Calculated properties

R3m InGaZnO4 with 11.1% of the Ga atoms replaced by Lu (1.4×10²¹ cm⁻³), Ga and Zn on separate crystal planes, periodically arranged neutral dopants, cell fixed to the undoped r2SCAN one, spin-orbit interaction omitted by TASK on r2SCAN geometries (remark: not checked against measurements) => free-carrier-to-dopant ratio n_free/N_dop (carriers in host bands) 0.00
Al-substituted α-Ga2O3 (R-3c) ([Al] = 2.6×10²¹ cm⁻³, 6.25% of Ga sites), periodic charge-neutral doping, pristine r2SCAN lattice constants, SOC not included by r2SCAN (remark: not checked against measurements) => free-carrier-to-dopant ratio n_free/N_dop (carriers in host bands) 0.00
4H-SiC (P63mc) with Se on 2.78% of the Si sites (1.3×10²¹ cm⁻³), periodic array of neutral dopants, site beside 4 C (quasi-cubic), at the undoped r2SCAN lattice, site symmetry 3m, no spin-orbit coupling by r2SCAN (remark: not checked against measurements; another form is close in energy, and other methods may prefer it; one dopant per cell can't show mixed charge states) => free-carrier-to-dopant ratio n_free/N_dop (carriers in host bands) 0.00